Calculated properties

LiSnN in P63mc | r2SCAN+rVV10 | rigidity modulus 29 GPa | modulus of elasticity 75 GPa
C$_{3}$N$_{2}$Zr$_{5}$ in R$\bar{3}$m, No. 166 | DFT-r2SCAN | rigidity modulus 182 GPa | modulus of elasticity 436 GPa
pyrochlore Mn$_{2}$O$_{7}$Y$_{2}$ | DFT-r2SCAN | rigidity modulus 121 GPa | modulus of elasticity 306 GPa
SSe$_{2}$Sm$_{2}$ in Pnma, No. 62 | r2SCAN+rVV10 | rigidity modulus 43 GPa | modulus of elasticity 109 GPa